Computed values

Task: estimate the RPBE//rev-vdW-DF2 result for the step N2O* → NO* + N* on TMM-precovered Ru(0001) (2.9 TMM/nm²) (1.02 nm² cell, tmm: trimethylenemethane).
Answer: reverse barrier referenced to the products adsorbed separately 2.25 eV, ETS relative to the gas-phase reactant 0.68 eV and ΔEa,app (covered − clean), with gas-phase reference states 0.83 eV

Task: estimate the r²SCAN+rVV10 result for the band of the Si-O stretch of OH bonded to Si (mixed with the motion of the slab's own bonds; bend of OH bonded to Si; 5 modes per cell) at the reacting site before the step O-Ru(C5H5)(CO)2* + H2O → O-Ru(OH)(CO)2* + CpH (earlier: RuCpEt(CO)2 binds at O-H and loses Et as C2H6) on (101)-oriented alpha-cristobalite SiO2 with 4.9 Q3 Si-OH surface sites per nm² (A_cell = 1.6 nm²) (remark: such values missed their lab check in r2SCAN+rVV10).
Answer: intensity-weighted mean harmonic frequency 915 cm^-1 and harmonic frequency with H replaced by D 905 cm^-1

Task: estimate the LAK on r²SCAN geometries result for a Ga atom (bonded to 4 O; 2.65 Å from the defect) at interstitial H (charge -1; as H on metal; nearest metals Zn at 1.6 Å, Ga at 2.2 Å, Ga at 2.6 Å, Ga at 3.0 Å and Zn at 3.1 Å) in amorphous oxide with a metal composition of In:Ga:Zn = 1:1:4 (remark: such values missed their lab check; a learned potential made the glass; usually not the lowest form at this charge; includes a lasting rearrangement of the glass).
Answer: ⁷¹Ga quadrupolar coupling constant C_Q -27.0 MHz

Q: What does LDA give for the P21/c monoclinic phase of HfO2 with Sc dopants on 12.5% of cation sites and W co-dopants on 6.25% (unstressed, disorder represented by a single Hf26Sc4W2O64 quasirandom cell) (remark: not checked against measurements)?
A: The energy relative to the polar orthorhombic Pca2_1 phase is -60.4 meV per formula unit.

Q: What does r²SCAN molecular dynamics give for one impact of a neutral 25 eV Ne atom on fluorinated monoclinic HfO2(-111), with 18.3 F per nm² (incident along the normal, aimed at a point 0.1 Å from the highest Hf atom, on a line that passes 0.54 Å from F 1.8 Å above the top and 0.10 Å from Hf at the top, slab at 0 K) (remark: one trajectory, not a mean)?
A: The Ne projectile depth at deepest penetration (from the topmost host atom, positive downward) is -1.74 Å, the distance of closest approach between the projectile and any F atom is 1.30 Å, the distance of closest approach between the projectile and any Hf atom is 2.35 Å, the distance of closest approach between the projectile and any O atom is 1.87 Å, the peak recoil kinetic energy of any single O atom in the slab is 0.92 eV and the peak recoil kinetic energy of any single Hf atom in the slab is 0.72 eV.

Task: estimate the binary-encounter-Bethe (BEB) theory on G0W0 levels//ωB97X-D3(BJ) result for gaseous RuCpEt(CO)2 (name: dicarbonyl(cyclopentadienyl)(ethyl)ruthenium) (remark: not checked against measurements).
Answer: total electron-impact ionization cross section at 10 eV 0.746 Å², total electron-impact ionization cross section at 12 eV 2.20 Å², total electron-impact ionization cross section at 15 eV 5.07 Å², total electron-impact ionization cross section at 20 eV 11.4 Å², total electron-impact ionization cross section at 30 eV 20.8 Å² and total electron-impact ionization cross section at 50 eV 28.6 Å²

Q: What does HSE06 give for interstitial H near the interface of Si3N4 on the polar faces of GaN (1.0 Å into the amorphous Si3N4 from interface 1, the Ga face, (0001), of GaN against Si3N4, bonded to 1 N at charge +1, bonded to 1 Si at charge -1) (remark: one site in one model; shallow levels aren't counted; the defect moves or rebonds away from this site)?
A: The thermodynamically stable charge state for EF at the GaN valence band maximum is 1 e and the stable charge state for the Fermi level at the GaN conduction band minimum is -1 e.

Task: estimate the collision-limit rate theory on ωB97M-V//ωB97X-D3(BJ) result for gas-phase ligand exchange between TaH3(CH3O)2 and BH3 to form TaH4(CH3O) and BH2OCH3 (remark: not checked against measurements; no saddle was found, and the real rate may be far lower; the pair may be trapped as a complex).
Answer: log₁₀ of an upper limit to the reaction efficiency per collision at 100 °C in the high-pressure limit -6.7, log₁₀ of an upper limit to the reaction efficiency per collision at 200 °C in the high-pressure limit -5.0, log₁₀ of an upper limit to the reaction efficiency per collision at 300 °C in the high-pressure limit -3.9 and log₁₀ of an upper limit to the reaction efficiency per collision at 400 °C in the high-pressure limit -3.2

Task: estimate the B3LYP-D4/C-PCM result for the aqueous cleavage of the Si-Si bond of SiH(OSiH3)2-SiH3 (a cluster model of silicon's native oxide) by water (helped by H3PO4) (associative pathway, 3 additional explicit waters, etchant concentration 1 mol/L) (remark: this method missed its lab check).
Answer: Gibbs free energy rise ΔG (25 °C, between the two barrier-defining points of ωB97M-V) 120.0 kJ mol⁻¹

Task: estimate the r²SCAN + one-dimensional multiphonon theory with HSE06 coupling result for substitutional Fe on the Hf site in HfZrO4 (hafnium zirconate) (space group Pc) (overall spin moment 4 μB when the defect charge is +2, 5 μB when it is +1, metastable arrangement when it is +1) (remark: the same atoms are lower as another defect; a lower electronic state was found; the host also self-traps holes; such values missed their lab check badly, and real capture can be far faster).
Answer: direct multiphonon-emission cross section for valence-band hole capture at 300 K, q = +1 2.4e-17 cm²

Task: estimate the PBE0-D3(BJ)/SMD//B3LYP-D4 result for the cleavage of the Al–O bond by H3PO4 in water for the AlF2(H2O)-OAl(OH)2(H2O) cluster model of Al2O3 (3 additional explicit water molecules, 1 M etchant, pathway in which the metal first binds the incoming group) (remark: this method missed its lab check; the change with temperature is unreliable; the metal has fewer neighbors than in many solids, so may react far more easily than its film; the metal may hold too few waters; ωB97M-V's barriers on metals are below measured ones; forms with a further bridge, which can be much lower, were left out).
Answer: log₁₀(k_TST/s⁻¹) per bond (80 °C, [etchant] = 1 M) 7.4 and log₁₀(k_TST/s⁻¹) per bond (160 °C, [etchant] = 1 M) 8.4

Task: estimate the HSE06 result for H at a regular As–As bond near the interface of Al2O3 on GaAs(001) with an As-terminated surface (interface 1 (Al2O3 on the upper As-terminated GaAs(001) face), 1.0 Å into the GaAs) (remark: one site in one model; includes a wider rearrangement of the stack; not checked against measurements).
Answer: EB for H relative to H_i 7.3 Å into GaAs (EF at GaAs VBM, EB > 0 bound) 0.32 eV